Calculations on the neutral point defect V_B in B2FeRh5Ti2 in P4/mbm (40-atom simulation cell) with DFT (r2SCAN) yield a mean outward relaxation of the nearest neighbours around the defect of 0.001 Å and a maximum atomic displacement in the host lattice of 0.088 Å.

Calculations on the neutral point defect In_Sc (site 1 of 4) in Al2InN7Sc4 in Cm (42-atom simulation cell) with DFT (r2SCAN) yield a mean outward relaxation of the nearest neighbours around the defect of 0.047 Å and a maximum atomic displacement in the host lattice of 0.058 Å.

With DFT (r2SCAN), we obtain for the neutral point defect V_Co (next to 5 Hf and 3 Zr) in ordered Hf0.75Zr0.25Co in R-3m (32-atom simulation cell) a mean outward relaxation of the nearest neighbours around the defect of -0.051 Å and a maximum atomic displacement in the host lattice of 0.074 Å.

Calculations on a neutral Pt-on-Rh antisite in RhPt5In2 in Pbam (32-atom cell) with DFT (r2SCAN) yield a mean outward relaxation of the nearest neighbours around the defect of 0.014 Å and a maximum atomic displacement in the host lattice of 0.022 Å.

Calculations on the neutral point defect Rh_Ru (site 1 of 3) in RhRu3Y4 in P4/mmm (32-atom simulation cell) with DFT (r2SCAN) yield a mean outward relaxation of the nearest neighbours around the defect of 0.015 Å and a maximum atomic displacement in the host lattice of 0.015 Å.

With DFT (r2SCAN), we obtain for the neutral point defect V_Zr in As3Zr4 in I-43d (28-atom simulation cell) a mean outward relaxation of the nearest neighbours around the defect of -0.028 Å and a maximum atomic displacement in the host lattice of 0.130 Å.

With DFT (r2SCAN), we obtain for the neutral point defect Nb_W (site 2 of 3) in NbW7 in R-3m (32-atom simulation cell) a mean outward relaxation of the nearest neighbours around the defect of 0.015 Å and a maximum atomic displacement in the host lattice of 0.016 Å.

With DFT (r2SCAN), we obtain for the neutral point defect Ga_In in ordered In0.5Ga0.25Al0.25Sb in P-4m2 (32-atom simulation cell) a mean outward relaxation of the nearest neighbours around the defect of -0.126 Å and a maximum atomic displacement in the host lattice of 0.131 Å.

Calculations on the neutral point defect Vac_V (site 2 of 2) in ordered Ta1.5Nb0.5VC3 in P4mm (48-atom simulation cell) with DFT (r2SCAN) yield a mean outward relaxation of the nearest neighbours around the defect of 0.046 Å and a maximum atomic displacement in the host lattice of 0.165 Å.

With DFT (r2SCAN), we obtain for the neutral point defect V_Fe in monoclinic FeNbO4 in P2/c (24-atom simulation cell) a mean outward relaxation of the nearest neighbours around the defect of 0.174 Å and a maximum atomic displacement in the host lattice of 0.254 Å.

With DFT (r2SCAN), we obtain for the neutral point defect V_F in F6NiRh in P312 (24-atom simulation cell) a mean outward relaxation of the nearest neighbours around the defect of 0.111 Å and a maximum atomic displacement in the host lattice of 0.191 Å.

Calculations on the neutral point defect V_Al in L12 AlNi3 (32-atom simulation cell) with DFT (r2SCAN) yield a mean outward relaxation of the nearest neighbours around the defect of -0.035 Å and a maximum atomic displacement in the host lattice of 0.035 Å.

Calculations on the neutral point defect V_Zr in NZnZr2 in P6_3/mmc (32-atom simulation cell) with DFT (r2SCAN) yield a mean outward relaxation of the nearest neighbours around the defect of 0.156 Å and a maximum atomic displacement in the host lattice of 0.262 Å.

Calculations on the neutral point defect V_P (site 6 of 6) in AlIn2P3 in Pm (24-atom simulation cell) with DFT (r2SCAN) yield a mean outward relaxation of the nearest neighbours around the defect of -0.056 Å and a maximum atomic displacement in the host lattice of 0.518 Å.

With DFT (r2SCAN), we obtain for the neutral point defect Au_Ga in AuGaMg2Sr in I4mm (25-atom simulation cell) a mean outward relaxation of the nearest neighbours around the defect of 0.038 Å and a maximum atomic displacement in the host lattice of 0.082 Å.

Calculations on the neutral point defect V_Ir (site 2 of 2) in IrO6Sc3 in R-3 (40-atom simulation cell) with DFT (r2SCAN) yield a mean outward relaxation of the nearest neighbours around the defect of 0.243 Å and a maximum atomic displacement in the host lattice of 0.264 Å.

Calculations on the neutral point defect Se_S (next to 3 Sn) in S2Se4Sn2Ta in P3m1 (36-atom simulation cell) with r2SCAN+D3(BJ) yield a mean outward relaxation of the nearest neighbours around the defect of 0.023 Å and a maximum atomic displacement in the host lattice of 0.036 Å.

Calculations on the neutral point defect Ir_Sc (14-fold site) in CuIr2Sc3 in P4/mmm (24-atom simulation cell) with DFT (r2SCAN) yield a mean outward relaxation of the nearest neighbours around the defect of -0.034 Å and a maximum atomic displacement in the host lattice of 0.129 Å.

With hybrid DFT (HSE06), we obtain for a neutral P-on-Al antisite (site 2 of 2) in Ga4Al2N5P in R3 (24-atom cell) a mean outward relaxation of the nearest neighbours around the defect of 0.188 Å and a maximum atomic displacement in the host lattice of 0.493 Å.

Calculations on a neutral Te vacancy in InTe in Fm-3m (32-atom cell) with DFT (r2SCAN) yield a mean outward relaxation of the nearest neighbours around the defect of -0.319 Å and a maximum atomic displacement in the host lattice of 0.955 Å.

Calculations on a neutral Rh-on-V antisite in V2Rh9Al in P4/mmm (48-atom cell) with DFT (r2SCAN) yield a mean outward relaxation of the nearest neighbours around the defect of 0.016 Å and a maximum atomic displacement in the host lattice of 0.024 Å.

Calculations on the neutral point defect S_Ni (site 2 of 2) in Cs2Ni3S4 in Fmmm (36-atom simulation cell) with hybrid DFT (HSE06) yield a mean outward relaxation of the nearest neighbours around the defect of 0.208 Å and a maximum atomic displacement in the host lattice of 0.240 Å.

Calculations on the neutral point defect Sn_Ge (site 1 of 5) in Ge11Sn in P31m (36-atom simulation cell) with DFT (r2SCAN) yield a mean outward relaxation of the nearest neighbours around the defect of 0.129 Å and a maximum atomic displacement in the host lattice of 0.135 Å.

Calculations on the neutral point defect V_Ti (site 2 of 2) in ordered Hf0.2Ti0.8C in I4/mmm (50-atom simulation cell) with DFT (r2SCAN) (remark: doubtful: the cell's symmetry or starting geometry may have kept it from a lower structure) yield a mean outward relaxation of the nearest neighbours around the defect of 0.077 Å and a maximum atomic displacement in the host lattice of 0.091 Å.

With DFT (r2SCAN), we obtain for the neutral point defect Br_Mn in BrCl2MnRb in I4/mcm (40-atom simulation cell) a mean outward relaxation of the nearest neighbours around the defect of 0.360 Å and a maximum atomic displacement in the host lattice of 0.465 Å.

Calculations on the neutral point defect V_Fe (site 1 of 4) in B4Fe5Ni3 in Amm2 (36-atom simulation cell) with DFT (r2SCAN) yield a mean outward relaxation of the nearest neighbours around the defect of -0.032 Å and a maximum atomic displacement in the host lattice of 0.098 Å.

With DFT (r2SCAN), we obtain for the neutral point defect Co_Ir in CoFe4IrSi2 in P-4m2 (32-atom simulation cell) (remark: doubtful: the result may have an error that comes from the set-up or the analysis) a mean outward relaxation of the nearest neighbours around the defect of -0.040 Å.

With DFT (r2SCAN), we obtain for the neutral point defect V_Hf (next to 6 N) in CHfNNb in P3m1 (32-atom simulation cell) a mean outward relaxation of the nearest neighbours around the defect of 0.105 Å and a maximum atomic displacement in the host lattice of 0.112 Å.

Calculations on a neutral O vacancy (site 2 of 4) in Ti3SiO8 in P2/m (48-atom cell) with DFT (r2SCAN) yield a mean outward relaxation of the nearest neighbours around the defect of 0.252 Å and a maximum atomic displacement in the host lattice of 0.266 Å.

With DFT (r2SCAN), we obtain for a neutral Si vacancy in TiNbSi2As2 in P4mm (24-atom cell) a mean outward relaxation of the nearest neighbours around the defect of -0.009 Å and a maximum atomic displacement in the host lattice of 0.088 Å.

Calculations on a neutral Fe vacancy (site 2 of 4) in Fe13Ir3 in P4/mmm (32-atom cell) with DFT (r2SCAN) yield a mean outward relaxation of the nearest neighbours around the defect of -0.083 Å and a maximum atomic displacement in the host lattice of 0.083 Å.

With hybrid DFT (HSE06), we obtain for the neutral point defect V_Se (site 1 of 3) in Cs2GeSe3 in C2/m (36-atom simulation cell) a mean outward relaxation of the nearest neighbours around the defect of -0.215 Å and a maximum atomic displacement in the host lattice of 0.484 Å.